Calculated properties

A Zn_Ga-Zn_Ga pair in β-Ga₂O₃ (space group C2/m, monoclinic) (charge -1, spin 1/2, on the Ga site with 4 O at a mean 1.84 Å and the Ga site with 4 O at a mean 1.84 Å, about Cs symmetry, nucleus: Ga with 4 O at 1.83 to 1.87 Å, 3.55 Å from the atom with the most spin, mean of 2 alike) was studied in HSE (remark: the isotropic part lacks core polarization), where its isotropic hyperfine parameter a(⁶⁹Ga) equals -3.28 MHz and its ⁶⁹Ga anisotropic hyperfine parameter b (A∥ = a + 2b) equals 0.45 MHz.

Within DD-PBE0 on HSE06 geometries, a C_O-Y_Zr pair in monoclinic O₂Zr (space group P2₁/c, monoclinic) (charge +2, spin 1/2, on the O site with 3 Zr at a mean 2.09 Å, about C1 symmetry, nucleus: O with 1 C at 1.37 Å, 1 Zr at 2.15 Å and 1 Y at 2.30 Å, 1.37 Å from the atom with the most spin) is found to have an isotropic ¹⁷O hyperfine constant A_iso of -12.0 MHz, a ¹⁷O anisotropic HFCC A_aniso (A∥ = A_iso + 2A_aniso) of -21.0 MHz, a ¹⁷O quadrupolar coupling constant CQ of -7.48 MHz and an integrated spin magnetization in the atom's Voronoi volume of 0.121 electrons.

Within r2SCAN+rVV10, a free-standing (001) slab of monoclinic (P21/c) Hf₀.₅Zr₀.₅O₂ with 6 cation layers (Hf and Zr in alternate planes, 2×1 cell, bare, doped with 1 Ge for Hf per 53 Å² cell, dopants in the second cation layer at the face with the lower vacuum level before doping) (remark: not checked against measurements) is found to have an E_sol (from rutile GeO₂, releasing m-HfO₂) of 0.556 eV per Ge and a change with doping in E_vac(high) − E_vac(low), with high and low denoting the faces as ranked before doping of -0.12 eV.

Within RPBE//rev-vdW-DF2, the Al(dmap)(CH₃)₂* → Al(CH₃)₂* + dmap* step on the aluminum-terminated NiAl(100) surface (dmap: 1-dimethylamino-2-propoxide) is found to have a reaction barrier measured from the adsorbed reactant of 0.32 eV and a transition-state energy relative to the gas-phase reactant of -0.24 eV.

Within r2SCAN + Landauer transport, the (41-53) twin boundary in WC-type TaN (remark: this method missed its lab check on pure metals' clean boundaries; a lower structure may exist; sensitive to the cell, as the crystal has few channels) is found to have an AR of 38.7 fΩ m², a mean electron reflection probability of 55.7 % and a Landauer conductance per unit cross-sectional area of 0.01438 ×10¹⁵ S/m².

Within r²SCAN, an N(Al)3 dangling-bond defect near the Al₀.₂₅Ga₀.₇₅N(0001)/Al₂O₃ interface (1.1 Å into the Al0.25Ga0.75N from interface 2, the N face, (000-1), of Al0.25Ga0.75N against Al2O3, total charge 0, reaction: N-H + H′2 → N-H′ + HH′) (remark: one path at one site in one model; only H's modes are counted; not checked against measurements) is found to have a vibrational zero-point term in the forward activation barrier for ¹H of -0.118 eV, a zero-point correction to the forward migration or reaction barrier for ²H of -0.083 eV, a zero-point vibrational energy correction to the reverse activation barrier, ordinary hydrogen (¹H) of -0.118 eV, a ΔZPE of the reverse barrier with deuterium of -0.083 eV, a zero-point energy contribution to ΔE of reaction, with hydrogen of 0.000 eV and a ZPE(final state) − ZPE(initial state), D isotope of 0.000 eV.

Within r²SCAN, N on S's site at the perfect screw dislocation in ZnS (space group F-43m) (Burgers vector 1/2⟨110⟩, line along ⟨110⟩, core structure: shuffle set, in the middle of a six-membered ring, one defect per 15.2 Å of line) (remark: not checked against measurements) is found to have a (+1/-1) transition level above the bulk valence band maximum for the defect at the dislocation core of 0.25 eV and a 0/-1 charge-state transition energy in the bulk crystal, away from the dislocation, referenced to the bulk valence band edge of 0.12 eV.

the gas-phase ion-pair formation e⁻ + Mo(acac) → Mo⁺ + acac⁻ + e⁻ (acac: acetylacetonato) was studied in CCSD(T)//ωB97X-D3(BJ) (remark: not checked against measurements; a ground state's spin is unsure), where its 0 K thermochemical limit for the reaction equals 7.48 eV.

A Zn atom (bonded to 3 O at 2.03 to 2.10 Å and 1 C at 2.05 Å; bonded to the added C; 1.1 Å into the amorphous InGaZn4O7 from the interface) at C on O's site with added H (charge -1; 1.6 Å into the amorphous InGaZn4O7 from the interface) in a stack of a-Al₂O₃ on a-InGaZn₄O₇ was studied in HSE06 ΔSCF (remark: atoms' shifts narrowly missed their lab check; one small model of the interface), where its ΔEB(Zn 2p) relative to the same atom in the defect-free system equals -0.62 eV.

P on Ge's site next to P on Si's site in zinc-blende SiGe (space group F-43m) (an ordered alloy, charge 0, C3v symmetry, local vibrational mode: the only one, 2-fold degenerate) was studied in RPBE at r2SCAN's lattice, where its harmonic frequency calculated in the 64-atom host supercell with one k-point equals 456 cm^-1.

Within PBE0-D3(BJ) on r2SCAN+rVV10 geometries, the reaction Zn-O + H2 → Zn-H + H-O of one molecule with one Zn-O bond in ZnSnO₃ (amorphous) (for one 2.07 Å Zn–O bond chosen for a low-energy transition state, attacked Zn bonded to 4 O, leaving O bonded to 3 Zn and 1 Sn at 97°, 111° and 125° to that bond) (remark: the same calculation in r2SCAN+rVV10 missed its lab check on reaction energies; a learned potential made the glass; the search is unsure in glasses with a metal; reducing the cations instead may be far more favourable; includes a lasting rearrangement of the glass) is found to have an energy of the product minus that of the free molecule plus the empty glass of 0.58 eV.

Within LAK on r2SCAN geometries, an O atom (bonded to 2 Ga and 1 Zn; 3.32 Å from the defect) at interstitial H (charge +1; as a hydroxyl; nearest metals Ga at 2.4 Å, Ga at 2.6 Å, Ga at 2.6 Å, In at 2.6 Å and In at 2.9 Å) in amorphous In-Ga-Zn oxide (In:Ga:Zn = 3:2:1) (remark: such values missed their lab check; a learned potential made the glass; the sign means little, as η is near 1) is found to have a ¹⁷O quadrupolar coupling constant C_Q of -4.54 MHz.

a substitutional Sc impurity at a lattice site 1.9 Å beneath the (100) surface of Pd was studied in r2SCAN+rVV10 on rescaled rev-vdW-DF2 geometries (remark: the same calculation in rev-vdW-DF2 missed its lab check on pure metals), where its reaction energy ΔE for host + Sc(s) → Sc-substituted host + Pd(s) equals -4.10 eV and its segregation energy E_seg with respect to the same type of site at a depth of 3.9 Å (negative if this site is favoured) equals -0.22 eV.

Within DD-r2SCAN, Bi on Al's site in α-Al2O3 (space group R-3c) (net spin 0 μB at charge 0 and 1 μB at charge -1) is found to have a mass-weighted lattice relaxation ΔQ between the 0 and -1 charge states of 3.93 amu^½ Å and a maximum displacement of any atom between the q = 0 and q = -1 geometries of 0.25 Å.

Within rev-vdW-DF2, adsorbed N₂H₄ on the ruthenium (0001) surface already bearing 1.9 methylcyclopentadienyl groups per square nanometer (lateral cell area: 1.59 nm²) (remark: this method missed its lab check on clean surfaces; the clean surface's cell may differ in width) is found to have a change in adsorption energy relative to the clean surface (positive = weaker binding) of 0.61 eV.

Within HSE, a Si vacancy near the SiO₂ interface with fully relaxed (001)-oriented Si₀.₇₅Ge₀.₂₅ (at a depth of 3.8 Å in the Si₀.₇₅Ge₀.₂₅ from interface 1, with 1 Ge + 3 Si as nearest neighbors) (remark: one site in one model; one charge is only metastable; includes a wider rearrangement of the stack; the defect moves or rebonds away from this site; not converged with the cell's size; this method missed its lab check; includes rebonding) is found to have a defect level above the Si₀.₇₅Ge₀.₂₅ VBM for a change of charge from -1 to 0 with atoms frozen in the initial-state geometry of 0.75 eV, a Franck-Condon relaxation energy in charge state 0 after the vertical transition from -1 of 0.50 eV and a 1D configuration coordinate offset ΔQ, charge states 0/-1 of 18.6 amu^½ Å.

Within PBEsol ΔSCF on r2SCAN+rVV10 geometries, a surface Al atom (bonded to F and 3 N; 1.7 Å below the adsorbate-free surface's top heavy atom; one of 3 alike) beside intact adsorbed acetylacetone (enol) on F-covered AlN(0001) (3 F per 4 topmost Al) (surface coverage 1.00 nm⁻²) (remark: its lab check passed, but had no case like this; the slab has an unscreened polarization field; the slab's own field lowers the top's lines by roughly 0.55 eV against the substrate's; its calibration, in a metal, may not carry over; a bond of the surface opens) is found to have a binding energy Eb of the aluminum 2p3/2 level with respect to the vacuum level of the surface without adsorbates (calibrated to one measured line) of 79.48 eV.

a substrate-free ZrO₂ film with a thickness of 6 cation layers, cut parallel to the (001) plane of the polar Pca21 crystal (P along [001], 1×2 supercell, 2 each of OH⁻ on the (+) polar surface and H⁺ on the (−) polar surface, Zr-site doping with 1 Zn plus 1 O vacancy per 53 Å² supercell, Zn in cation layer 1 counted from the (+) surface) was studied in one-shot HSE06 on r2SCAN+rVV10 orbitals and geometries (remark: not checked against measurements; the doped film is only metastable), where its Zn incorporation energy (source: wurtzite ZnO, sink: monoclinic ZrO₂) equals 0.357 eV per Zn.

An O atom (bonded to 1 In and 2 Ga; to 2 In and 1 Ga without the defect; 3.66 Å from the defect) at an O vacancy (charge 0; the missing O was bonded to 2 In and 1 Ga; nearest metals Ga at 1.6 Å, In at 1.7 Å, In at 2.7 Å, In at 2.9 Å and Ga at 3.4 Å) in amorphous In-Ga-O with In:Ga = 1:2 was studied in r²SCAN (remark: not checked against measurements; a learned potential made the glass; with the core hole its sign may differ), where its initial-state chemical shift of the O 1s binding energy from its mean in the defect-free film equals 0.23 eV and its initial-state O 1s core-level shift (CLS) from the same atom's binding energy in the pristine structure equals 0.36 eV.

Within LAK on r2SCAN geometries, an O atom (bonded to 4 In at 2.19 to 2.34 Å) in amorphous In-Zn-O with In:Zn = 5:1 (pristine structure from quench run 4) (remark: such values missed their lab check; a learned potential made the glass) is found to have a ¹⁷O quadrupolar coupling constant C_Q of 1.99 MHz.

La diffusion via vacancies in AlCTa₂ (space group P6₃/mmc, hexagonal) (substitutional on the Al site, paired with V_Al) was studied in optB86b-vdW on r2SCAN geometries (remark: the same calculation in r2SCAN missed its lab check; an upper bound; diffusion in real samples may be far faster), where its Q with thermal equilibrium vacancies (relative to bulk Al) equals 3.11 eV.

the gas-phase dissociation ZnCl2(NHMe2) → ZnCl(NHMe2) + Cl was studied in CCSD(T)//ωB97X-D3(BJ) (remark: not checked against measurements), where its 0 K bond dissociation energy equals 4.73 eV.

Within optB88-vdW//rev-vdW-DF2, the reaction RhCp(CO)2* + O* → Rh(CO)2* + cyclo[CH(O)CHCHCHCH]* on Rh(100) (remark: this method puts whole depositions too far uphill; an adsorbate's ring lies on the surface, and has nearly left its metal) is found to have a reaction energy E_rxn, non-interacting separate adsorbates of -0.12 eV.

Within rev-vdW-DF2, the reaction Ni(CH2CHCH2)2* → Ni(CH2CHCH2)* + CH2CHCH2* on Ni-terminated δ-Ni2Si(100) (axes b < a < c) precovered with 13.4 Si per nm² (lateral cell area: 1.05 nm²) (remark: this method missed its lab check on clean surfaces' barriers; the surface itself rearranges) is found to have a reaction barrier measured from the adsorbed reactant of 0.29 eV and a transition-state energy relative to the gas-phase reactant of -2.64 eV.

The etch step (*Ge)2(*GeH)Ge(SH) + H2O(g) → (*Ge)2(*GeH)Ge(OH) + H2S(g) (H2O replacing SH) on Ge(100)-(2×1), with one SH and one H on each dimer, and every SH on the same side of the row (at a site where one Ge atom starts bonded to S at 2.26, Ge at 2.45, Ge at 2.46, Ge at 2.50 Å, 1.28 nm² cell) was studied in transition-state theory on HSE06-D3(BJ)//r2SCAN+rVV10 (remark: r2SCAN+rVV10 missed its lab check on barriers), where its log10 of the rate of passing over the activation barrier in s⁻¹ per available site, gas reactant at 1 Torr, 25 °C equals -12.8, its log10 of the rate of passing over the activation barrier in s⁻¹ per available site, gas reactant at 1 Torr, 250 °C equals -6.5, its log10 of the rate of passing over the activation barrier in s⁻¹ per available site, gas reactant at 1 Torr, 600 °C equals -3.1, its log10 k_ads→TS (s⁻¹) at 25 °C, adsorbed state as reactant equals -8.8, its log10 k_ads→TS (s⁻¹) at 250 °C, adsorbed state as reactant equals 0.0 and its log10 k_ads→TS (s⁻¹) at 600 °C, adsorbed state as reactant equals 4.6.

Within r2SCAN+rVV10//rev-vdW-DF2, the reaction Hf(NH2)Cp2Cl2* → HfCp2Cl2* + NH2* on Hf/N-terminated HfN(100) (remark: the same calculation in rev-vdW-DF2 missed its lab check; an adsorbate's ring lies on the surface, and has nearly left its metal) is found to have a reaction barrier measured from the adsorbed reactant of 1.62 eV.

Within HSE, an adsorbed W atom on suspended monolayer WSe₂ (2H phase) under 2% biaxial compression (remark: the same atoms are lower as another defect; not checked against measurements) is found to have a formation energy of the neutral defect relative to bulk bcc W of 7.11 eV, a formation energy in charge state 0 with the chemical potentials at the W-rich limit of 7.11 eV and a formation energy in charge state 0 with the chemical potentials at the Se-rich limit of 9.02 eV.

a missing O atom near the interface of SiO₂ with 4H-SiC(112̄0) (1.2 Å into the amorphous SiO2 from interface 1, total charge 0, reaction: Si-Si + H2 → Si-H + H-Si) was studied in RPBE + transition-state theory with a kT/h prefactor (remark: one path at one site in one model; not checked against measurements), where its log10 kf (kf in s⁻¹, ZPE-corrected) at 125 °C equals -6.8, its log10 kf (kf in s⁻¹, ZPE-corrected) at 400 °C equals 1.5, its log10 k_−1 (k_−1 in s⁻¹, reverse step, ZPE-corrected) at 125 °C equals -12.2 and its log10 k_−1 (k_−1 in s⁻¹, reverse step, ZPE-corrected) at 400 °C equals -1.7.

polar orthorhombic HfO₂ (space group 29) with cation-site Be at 3.12% and compensating O vacancies on 1.56% of the O sublattice ((111) film, 0% biaxial strain, Hf₃₁BeO₆₃ SQS cell, homogeneous polarization switching via Pbcm with O crossing the cation planes) was studied in GGA-PBEsol (remark: the same calculation in r2SCAN+rVV10 missed its lab check; real films switch at far lower fields), where its Ec,int from the path's maximum slope, forward direction equals 25.6 MV/cm and its intrinsic coercive field from the maximum slope of the switching path, backward equals 18.5 MV/cm.

Within ωB97X-D3(BJ), the gas-phase WHBr₄···AlH₃ adduct formed prior to ligand exchange to WH₂Br₃ and AlH₂Br (in the doublet electronic state) is found to have a d(Al–Br) for the bond formed by the reaction of 3.49 Å and a Mayer bond order for the aluminum–bromine bond established in the course of the reaction of 0.00.

Within r2SCAN ΔSCF on r2SCAN+rVV10 geometries, a surface Cu atom (bonded to H and 9 Cu, and to N of the adsorbate; 0.2 Å above the adsorbate-free surface's top heavy atom) beside the adsorbed product of the step NH2* → NH* + H* (earlier: NH2 is adsorbed alone) on bare Cu(111) (coverage 1.14 per nm²) (remark: the product may have lower forms) is found to have a binding energy of the Cu 2p3/2 photoemission line (zero at the Fermi level, calibrated using one measured line) of 932.63 eV, a Cu 2p3/2 binding energy shift relative to the substrate peak of -0.17 eV, an initial-state component of the Cu 2p3/2 binding energy shift with respect to the substrate line of 0.10 eV and a Cu 2p3/2 final-state shift vs. the substrate line of -0.27 eV.

An O atom (bonded to 3 In; 1.88 Å from the defect) at interstitial H (charge -1; as a hydroxyl; nearest metals In at 2.5 Å, In at 2.6 Å, In at 2.8 Å, In at 2.9 Å and In at 3.0 Å) in amorphous In2O3 was studied in r²SCAN (remark: not checked against measurements; a learned potential made the glass; it may ionize in a larger cell; metals trap two of the electrons, and in HSE06 such forms are almost never as stable as charge +1; includes a lasting rearrangement of the glass; without the cell's charged background, about 0.2 eV higher per unit of positive charge; with the core hole its sign may differ), where its initial-state chemical shift of the O 1s binding energy from its mean in the defect-free film equals -0.14 eV and its initial-state O 1s core-level shift (CLS) from the same atom's binding energy in the pristine structure equals 0.29 eV.